First-principles data

monoclinic ZrO2, N–Cl defect pair (N_O–Cl_O), charge +1, spin 1/2, on the O site with 3 Zr at a mean 2.09 Å and the O site with 3 Zr at a mean 2.09 Å, about C1 symmetry, nucleus: Zr with 5 O at 2.05 to 2.19 Å, 1 N at 2.23 Å and 1 Cl at 2.45 Å, 2.23 Å from the atom with the most spin by PBEsol on HSE06 geometries (remark: this charge is never the stable one; the isotropic part lacks core polarization) → anisotropic component (A∥ − A_iso)/2 of the ⁹¹Zr hyperfine tensor 0.37 MHz
ordered Hf0.5Zr0.5O2 (space group Pc), Sr–La defect pair (Sr_Hf–La_Zr), polar orthorhombic phase, Hf and Zr in alternate (001) planes, charge 0, spin 1/2, about C1 symmetry, nucleus: Zr with 8 O at 2.03 to 2.59 Å, 2.2 Å from the atom with the most spin by DD-PBE0 on HSE06 geometries (remark: the defect's images may have set the spin's place; the isotropic part lacks core polarization) → anisotropic component (A∥ − A_iso)/2 of the ⁹¹Zr hyperfine tensor 0.68 MHz